| crystal | space group | case | functional | remark | result |
|---|---|---|---|---|---|
| tetragonal Y2SiS | I4_1/amd | - | HSE06 hybrid DFT | doubtful: it includes the strain energy of another functional's geometry | formation energy -1.60 eV/atom |
| monoclinic HfTaS3Se | Pm | 2D form, 3 monolayers | r²SCAN+D3(BJ) | - | mean distance to the nearest neighbour 2.503 Å; height between the outermost atoms 15.14 Å; mean spacing of the layers 6.012 Å |